First-principles data

| compound | space group | system | method | remark | result |
|---|---|---|---|---|---|
| Ti3WC4 | Pm-3m | on the lattice of V3WC4 | rSCAN | - | density of electronic states g(E) within roughly 0.2 eV on either side of the Fermi level 0.285 states/eV per atom |
| PbSnSe3 | R3m, no. 160 | - | TPSS | - | density of electronic states g(E) within roughly 0.2 eV on either side of the Fermi level 0.281 states/eV per atom |
| κ-AlCo3C | Pm-3m | on the lattice of MgCo3C | TPSS | doubtful | density of electronic states g(E) within roughly 0.2 eV on either side of the Fermi level 0.827 states/eV per atom; near-E_F spin polarization 12.55 % |
| CoCuAl | F-43m, no. 216 | - | LDA | - | density of electronic states g(E) within roughly 0.2 eV on either side of the Fermi level 0.804 states/eV per atom; mean Fermi velocity ⟨v_F⟩ 3.128 10⁵ m/s; largest local magnetic moment (spin contribution) 0.000 Bohr magnetons |
| Pt6GeSi2 | P31m, no. 157 | - | GGA-PBEsol | - | density of electronic states g(E) within roughly 0.2 eV on either side of the Fermi level 0.184 states/eV per atom |
| LiFe2ZnAs2 | P4mm, no. 99 | - | GGA-PBEsol | - | density of electronic states g(E) within roughly 0.2 eV on either side of the Fermi level 0.570 states/eV per atom |
| Cu2ZnSiO4 | P-3m1 | - | GGA-PBE | - | density of electronic states g(E) within roughly 0.2 eV on either side of the Fermi level 0.371 states/eV per atom; largest local magnetic moment (spin contribution) 0.000 Bohr magnetons |
| W2Rh3Co3 | Amm2 | - | GGA-PBEsol | - | density of electronic states g(E) within roughly 0.2 eV on either side of the Fermi level 0.666 states/eV per atom; near-E_F spin polarization -7.66 %; largest local magnetic moment (spin contribution) 0.573 Bohr magnetons |
| Cu2Sb | P4/nmm | - | MS2 | - | density of electronic states g(E) within roughly 0.2 eV on either side of the Fermi level 0.307 states/eV per atom |
| SnSi3C2Ge2 | Cm, no. 8 | biaxial ε_∥ = -1%, (001) plane | LDA | - | density of electronic states g(E) within roughly 0.2 eV on either side of the Fermi level 0.088 states/eV per atom |
| BiTaSe4 | P-6m2, no. 187 | biaxially strained by +3% in the (0001) plane, cell otherwise fixed | r²SCAN | - | density of electronic states g(E) within roughly 0.2 eV on either side of the Fermi level 0.778 states/eV per atom |
| Au3Cd | Pm-3m | at 3 GPa | vdW-DF-C09 | - | density of electronic states g(E) within roughly 0.2 eV on either side of the Fermi level 0.294 states/eV per atom |